CsCl-type RuSc (-1.5% uniaxial strain along [110]) was studied in SevenNet-l3i5 (machine-learned potential), where its lowest Γ-point phonon frequency excluding acoustic modes (imaginary reported as negative) equals 164.4 cm^-1. Al<sub>2</sub>CaO<sub>6</sub>Sn in R32 was studied in DFT (r2SCAN), where its electron effective mass equals 0.35 m0.